First-principles data

compound & space group & system & method & remark & surface energy [J/m2] \\
\hline
Ag2K2GeSe4 (010) & Fddd & film 10.2 angstroms in thickness & DFT-PBEsol & - & 0.25 \\
Al3Ga2 (10-11) & R-3m & film 10.0 angstroms in thickness & DFT-HSE06 & doubtful: it includes the strain energy of another functional's geometry & 0.75 \\